Computed values

With HSE06 ΔSCF on r2SCAN+rVV10 geometries, we obtain for a Zn atom (in HOZn; bonded to O, and to 2 O of the surface) of the adsorbed product of the step O-ZnMe* + H2O → O-Zn(OH)* + CH4 (earlier: ZnMe2 binds at O-H and loses Me as CH4) on hydroxylated wurtzite ZnO(0001) surface with 5.6 OH per nm² in bridge sites (adsorbed at a surface density of 0.92 × 10¹⁴ per cm²) (remark: its lab check passed, but had no case like this; the slab has an unscreened polarization field; the slab's own field lowers the top's lines by roughly 0.2 eV against the substrate's; the product may have lower forms) a core-level Zn 2p3/2 binding-energy shift (relative to the substrate's own line) of 1.22 eV.